Simulation summary

Crystal	Space group	Method	Rigidity modulus [GPa]	Young's modulus [GPa]
CsHg2Br5 (cesium mercury bromide)	#11	r²SCAN	4	10
Ti15SiN16	#229	r²SCAN	202	494
intermetallic MgCuAl3	#62	r2SCAN+rVV10	47	118
CuGe12Si16As3	#1	r²SCAN	59	143